Formula, Symmetry, System, Theory, Remark, Result
PbAl2S4, I422, -, hybrid DFT (HSE06), -, minimum optical phonon frequency ω_min at the Γ point (imaginary modes negative) -33.03 cm^-1
tin carbide (Sn7C), P-43m, -, TM, -, calculated E_gap 0.00 eV
Na3LiSn2O6, P1, -, DFT-PBEsol, doubtful: the cell and its end members may not have kept one structure, energy relative to the composition-weighted average of Na2SnO3 and Li2SnO3 in their C2/c forms 16.74 meV atom⁻¹
Mg2CdZnSe3S, Cm, -, r2SCAN+D3(BJ), -, hole effective mass (harmonic mean over directions) 0.445 mₑ; energy relative to the composition-weighted average of Mg2CdZnSe4 and Mg2CdZnS4 in their I-42m forms 3.250 meV atom⁻¹
In7Sn2, P-31m, -, PET-OMAD-S (machine-learned potential), -, formation energy 0.00 eV per atom
GaBP2, P-4m2, -, PET-OMAD-S (machine-learned potential), -, minimum optical phonon frequency ω_min at the Γ point (imaginary modes negative) 157.9 cm^-1
ScPt2Zn, I4/mmm, -1.5% uniaxial strain along [100], LDA (VWN), -, average DOS within approximately ±0.2 eV of the Fermi level 0.295 states/eV per atom; mean magnitude of the group velocity on the Fermi surface 7.285 10⁵ m/s
Na2ClI, I-42d, -, DFT-PBEsol, -, average volume per atom 35.8 Å3/atom